First-principles data

MgFe6Sn6 [P6/mmm] by r²SCAN → field gradient Vzz (Mg) -0.38 ×10²¹ V/m², field gradient's asymmetry (Mg) 0.00, quadrupole coupling size (Mg) 1.82 MHz, highest NQR line (Mg) 0.547 MHz, field gradient Vzz (Fe) -3.78 ×10²¹ V/m², field gradient's asymmetry (Fe) 0.63